Computed values

Task: estimate the DD-r2SCANH with spin-orbit coupling result for Al2CuNaTe4 (space group I-42m, No. 121).
Answer: excess of the least direct gap over the band gap by DD-r2SCANH 0.00 eV

Q: What does DD-r2SCANH with spin-orbit coupling give for In3Ru (space group P4_2/mnm, No. 136)?
A: The excess of the least direct gap over the band gap by DD-r2SCANH is 0.43 eV.

Task: estimate the DD-r2SCANH with spin-orbit coupling result for CuBS2 (space group I-42d).
Answer: excess of the least direct gap over the band gap by DD-r2SCANH 0.00 eV

Q: What does DD-r2SCANH with spin-orbit coupling give for PbZnF6 (space group R-3)?
A: The excess of the least direct gap over the band gap by DD-r2SCANH is 0.00 eV.

Task: estimate the DD-r2SCANH with spin-orbit coupling result for Be2LaB2O6F (space group Pmn2_1, No. 31).
Answer: excess of the least direct gap over the band gap by DD-r2SCANH 0.32 eV

Task: estimate the DD-r2SCANH with spin-orbit coupling result for CdCu2GeSe3S (space group Cm, No. 8).
Answer: excess of the least direct gap over the band gap by DD-r2SCANH 0.00 eV

Q: What does DD-r2SCANH with spin-orbit coupling give for GeS2 (space group Pmc2_1, No. 26)?
A: The excess of the least direct gap over the band gap by DD-r2SCANH is 0.00 eV.

Task: estimate the DD-r2SCANH result for tetragonal LiBO2.
Answer: excess of the least direct gap over the band gap by DD-r2SCANH 0.05 eV

Task: estimate the DD-r2SCANH with spin-orbit coupling result for SnZrO4 (space group P2/c, No. 13).
Answer: excess of the least direct gap over the band gap by DD-r2SCANH 0.18 eV

Q: What does DD-r2SCANH with spin-orbit coupling give for In(TeO3)F (space group Pnma)?
A: The excess of the least direct gap over the band gap by DD-r2SCANH is 0.00 eV.

Task: estimate the DD-r2SCANH with spin-orbit coupling result for Cd2GaF7 (space group Pnma).
Answer: excess of the least direct gap over the band gap by DD-r2SCANH 0.07 eV

Q: What does DD-r2SCANH with spin-orbit coupling give for Tl3AsS4 (space group I-43m, No. 217)?
A: The excess of the least direct gap over the band gap by DD-r2SCANH is 0.01 eV.

Task: estimate the DD-r2SCANH with spin-orbit coupling result for MoK2O2F4 (space group Cm, No. 8).
Answer: excess of the least direct gap over the band gap by DD-r2SCANH 0.03 eV

Task: estimate the DD-r2SCANH with spin-orbit coupling result for ZnNa2SiSe4 (space group I-42m, No. 121).
Answer: excess of the least direct gap over the band gap by DD-r2SCANH 0.00 eV

Q: What does DD-r2SCANH with spin-orbit coupling give for Mg2ZnF6 (space group Pnnm)?
A: The excess of the least direct gap over the band gap by DD-r2SCANH is 0.00 eV.

Q: What does DD-r2SCANH with spin-orbit coupling give for Pt3Mg2O8 (space group R-3m, No. 166)?
A: The excess of the least direct gap over the band gap by DD-r2SCANH is 0.01 eV.

Q: What does DD-r2SCANH with spin-orbit coupling give for ordered Zr0.5Ti0.5O2 (space group Pc, No. 7)?
A: The excess of the least direct gap over the band gap by DD-r2SCANH is 0.07 eV.

Task: estimate the DD-r2SCANH result for Be2B2O5 (space group Cm, No. 8).
Answer: excess of the least direct gap over the band gap by DD-r2SCANH 0.02 eV

Task: estimate the DD-r2SCANH with spin-orbit coupling result for Nb2TaTeIBr3Cl3 (space group Cm, No. 8).
Answer: excess of the least direct gap over the band gap by DD-r2SCANH 0.00 eV

Q: What does DD-r2SCANH with spin-orbit coupling give for Sn2PdO6 (space group P4_2/mnm, No. 136)?
A: The excess of the least direct gap over the band gap by DD-r2SCANH is 0.00 eV.

Task: estimate the DD-r2SCANH with spin-orbit coupling result for GaAgRb2As2 (space group Ibam, No. 72).
Answer: excess of the least direct gap over the band gap by DD-r2SCANH 0.04 eV

Task: estimate the DD-r2SCANH with spin-orbit coupling result for CuAlTe2 (space group Pmc21).
Answer: excess of the least direct gap over the band gap by DD-r2SCANH 0.00 eV

Q: What does DD-r2SCANH with spin-orbit coupling give for Zn2CdO3 (space group Imm2, No. 44)?
A: The excess of the least direct gap over the band gap by DD-r2SCANH is 0.00 eV.

Q: What does DD-r2SCANH with spin-orbit coupling give for Rb2SnCl2F2 (space group Pnma)?
A: The excess of the least direct gap over the band gap by DD-r2SCANH is 0.00 eV.